Formula; Symmetry; System; Functional; Remark; Average electron effective mass [m0]
Hf₂ZrS₆; -; two-dimensional (2D) nanosheet, biaxial strain ε_∥ = +0.75%; DFT-PBE; doubtful; 0.47
PtPdSe₂S₂; P2₁/c, no. 14; (001) plane strained biaxially by +1.6%; DFT (LDA); doubtful: the k-points may have missed a band edge, or a crossing of bands; 0.76